Computed values

## RhTeBr (P3m1, no. 156)
HSE06+D3(BJ) results
calculated lowest direct band-gap energy E_dir: 2.119 eV
hole effective mass m_h* harmonically averaged over directions: 1.084 m₀

## CdZn6S7 (C2), Sb substituting for Zn (site 3 of 3), 1 in 12
r2SCAN results
remark: doubtful: the k-mesh, or the interpolation on it, may be too coarse
doped-site bond distance d_avg, averaged over the 4 nearest neighbours: 2.746 Å

## (110)-oriented Ti2FeIr surface (Fm-3m, no. 225), 6.4 Å film
LDA results
work function: 4.29 eV

## (100)-oriented Rb2MgCl2Br2 surface (I4/mmm, no. 139), 12.5 Å film
optPBE-vdW results
ionization energy: 5.89 eV

## SrAuAs (I41md), (110) surface, 12.4 Å film
PBEsol+D3(BJ) results
CBM depth below vacuum: 3.50 eV

## (100)-oriented Hf2WTiO8 surface (Cmm2, no. 35), 10.0 Å film
HSE06 results
ionization energy: 5.13 eV

## SrLa2Ni9 (R-3m)
r2SCAN results
DOS within ~0.4 eV of E_F: 0.770 states/eV per atom
spin polarization near the Fermi level: -34.94 %
largest local spin magnetic moment μ_spin: 0.452 μB

## Mg3Nb2O7F (Cm, no. 8), middle pair
r2SCAN results
calculated largest gap near E_F: 3.150 eV
calculated highest occupied to lowest unoccupied eigenvalue gap: 0.000 eV

## (100)-oriented SrMgPdSi2 surface (I-4m2, no. 119), 8.5 Å film
mBEEF results
work function: 3.57 eV

## Ni2CuAl4 (C2/m, no. 12), Ni-site Fe (site 2 of 2), 12.5% Fe
r2SCAN results
remark: doubtful
DOS within ~0.4 eV of E_F: 0.303 states/eV per atom
spin polarization near the Fermi level: -1.01 %
total spin magnetic moment of the cell: 1.573 μB
largest local spin magnetic moment μ_spin: 1.448 μB

## Bi2Sb3GaTe9 (Cm, no. 8), nanosheet, 1 layer
SevenNet-l3i5 (machine-learned potential) results
remark: doubtful: it includes the strain energy of another functional's geometry
formation energy from the elements: -0.17 eV per atom

## Hf3AuN (Pm-3m, no. 221)
PBEsol results
B_0: 188 GPa

## CrB4 (Pnnm)
PBEsol+DMFT results
largest long-lived d-shell local moment in the paramagnetic state: 0.068 μB
largest unscreened (instantaneous) d-shell local moment: 1.768 μB
m*/m_band: 1.108

## (110)-oriented Y4RuNi3 surface (P4/mmm, no. 123), 4.7 Å film
r2SCAN results
work function: 3.03 eV

## Zr2N2O (I4/mmm)
LDA results
calculated band-gap energy: 1.49 eV

## (010)-oriented Ga5P3Sb2 surface (Imm2, no. 44), 10.1 Å film
HSE06 results
mean NN distance: 2.410 Å
vertical distance between the film's topmost and bottommost nuclei: 8.592 Å
shortest interatomic distance: 2.328 Å